Simulation summary

At the PBEsol+DMFT level, cubic RuCuZn2 in Fm-3m shows a maximum long-time d-shell magnetic moment in the paramagnetic phase of 0.079 μB, a largest unscreened (instantaneous) d-shell local moment of 1.309 μB and a mass enhancement factor of 1.151.
According to PBEsol+DMFT, trigonal Co2AlSi2 in P-3m1 has a maximum long-time d-shell magnetic moment in the paramagnetic phase of 0.053 μB, a largest unscreened (instantaneous) d-shell local moment of 1.285 μB and a mass enhancement factor of 1.185.
At the PBEsol+DMFT level, monoclinic cobalt pyroarsenate (Co2As2O7) in C2/m (pressure: 15 GPa) shows a maximum long-time d-shell magnetic moment in the paramagnetic phase of 2.869 μB and a largest unscreened (instantaneous) d-shell local moment of 2.894 μB.
According to PBEsol+DMFT, orthorhombic PtIrNi2Al4 in Pmm2 has a maximum long-time d-shell magnetic moment in the paramagnetic phase of 0.040 μB, a largest unscreened (instantaneous) d-shell local moment of 0.926 μB and a mass enhancement factor of 1.102.
At the PBEsol+DMFT level, tetragonal Ti2VWN2 in P4mm shows a maximum long-time d-shell magnetic moment in the paramagnetic phase of 0.533 μB, a largest unscreened (instantaneous) d-shell local moment of 1.890 μB and a mass enhancement factor of 1.393.
At the PBEsol+DMFT level, RbCo2P2 in I4/mmm (on the lattice of CsCo2P2) shows a maximum long-time d-shell magnetic moment in the paramagnetic phase of 0.108 μB, a largest unscreened (instantaneous) d-shell local moment of 1.397 μB and a mass enhancement factor of 1.215.
At the PBEsol+DMFT level, cubic MnGa4 in Im-3m (biaxial ε∥ = +1%, (111) plane) shows a maximum long-time d-shell magnetic moment in the paramagnetic phase of 0.714 μB, a largest unscreened (instantaneous) d-shell local moment of 2.033 μB and a mass enhancement factor of 1.757.
At the PBEsol+DMFT level, tetragonal Cu2SiO4 in I-42d (biaxial ε∥ = +1.6%, (001) plane) shows a maximum long-time d-shell magnetic moment in the paramagnetic phase of 0.956 μB and a largest unscreened (instantaneous) d-shell local moment of 0.981 μB.
According to PBEsol+DMFT, orthorhombic Cs2PdSe2 in Immm has a maximum long-time d-shell magnetic moment in the paramagnetic phase of 0.003 μB and a largest unscreened (instantaneous) d-shell local moment of 0.770 μB.
At the PBEsol+DMFT level, SrTiGe in P4/nmm (on the lattice of SrMnGe) shows a maximum long-time d-shell magnetic moment in the paramagnetic phase of 0.492 μB, a largest unscreened (instantaneous) d-shell local moment of 1.702 μB and a mass enhancement factor of 1.367.
According to PBEsol+DMFT, tetragonal Sc2HfNbO in P4/mmm has a maximum long-time d-shell magnetic moment in the paramagnetic phase of 0.211 μB, a largest unscreened (instantaneous) d-shell local moment of 1.805 μB and a mass enhancement factor of 1.084.
According to PBEsol+DMFT, tetragonal VRuSi in I4mm has a maximum long-time d-shell magnetic moment in the paramagnetic phase of 0.227 μB, a largest unscreened (instantaneous) d-shell local moment of 1.871 μB and a mass enhancement factor of 1.244.
At the PBEsol+DMFT level, orthorhombic vanadium carbide (VC) in Cmcm shows a maximum long-time d-shell magnetic moment in the paramagnetic phase of 0.075 μB, a largest unscreened (instantaneous) d-shell local moment of 1.743 μB and a mass enhancement factor of 1.163.
At the PBEsol+DMFT level, cubic Mn3Pb in Fm-3m (at the lattice parameters of Mn3Ge) shows a maximum long-time d-shell magnetic moment in the paramagnetic phase of 2.812 μB and a largest unscreened (instantaneous) d-shell local moment of 3.130 μB.
At the PBEsol+DMFT level, hexagonal CoNiP shows a maximum long-time d-shell magnetic moment in the paramagnetic phase of 0.224 μB, a largest unscreened (instantaneous) d-shell local moment of 1.394 μB and a mass enhancement factor of 1.431.
At the PBEsol+DMFT level, IrPtRu2Ni4Si4 in I4mm shows a maximum long-time d-shell magnetic moment in the paramagnetic phase of 0.329 μB, a largest unscreened (instantaneous) d-shell local moment of 1.486 μB and a mass enhancement factor of 1.326.
According to PBEsol+DMFT, tetragonal La4Fe2Zn2BC in I4/mmm has a maximum long-time d-shell magnetic moment in the paramagnetic phase of 0.804 μB, a largest unscreened (instantaneous) d-shell local moment of 1.950 μB and a mass enhancement factor of 1.538.
At the PBEsol+DMFT level, PtPd2 in P-3m1 (+2% biaxial strain in the (0001) plane) shows a maximum long-time d-shell magnetic moment in the paramagnetic phase of 0.099 μB, a largest unscreened (instantaneous) d-shell local moment of 0.730 μB and a mass enhancement factor of 1.114.
According to PBEsol+DMFT, trigonal WNbCSn in P-3m1 has a maximum long-time d-shell magnetic moment in the paramagnetic phase of 0.060 μB, a largest unscreened (instantaneous) d-shell local moment of 1.705 μB and a mass enhancement factor of 1.041.
At the PBEsol+DMFT level, hexagonal Mo2Co3Ag in P-6m2 shows a maximum long-time d-shell magnetic moment in the paramagnetic phase of 0.486 μB, a largest unscreened (instantaneous) d-shell local moment of 1.771 μB and a mass enhancement factor of 1.750.
At the PBEsol+DMFT level, tetragonal YTiC in P4/nmm (at the lattice parameters of YTiO) shows a maximum long-time d-shell magnetic moment in the paramagnetic phase of 0.196 μB, a largest unscreened (instantaneous) d-shell local moment of 1.562 μB and a mass enhancement factor of 1.190.
According to PBEsol+DMFT, hexagonal titanium arsenide (TiAs) in P6_3/mmc has a maximum long-time d-shell magnetic moment in the paramagnetic phase of 0.104 μB, a largest unscreened (instantaneous) d-shell local moment of 1.617 μB and a mass enhancement factor of 1.199.
At the PBEsol+DMFT level, trigonal CaInFeF6 in P3m1 shows a maximum long-time d-shell magnetic moment in the paramagnetic phase of 4.837 μB and a largest unscreened (instantaneous) d-shell local moment of 4.852 μB.
At the PBEsol+DMFT level, antiperovskite Co3MgC in Pm-3m shows a maximum long-time d-shell magnetic moment in the paramagnetic phase of 0.346 μB, a largest unscreened (instantaneous) d-shell local moment of 1.423 μB and a mass enhancement factor of 1.909.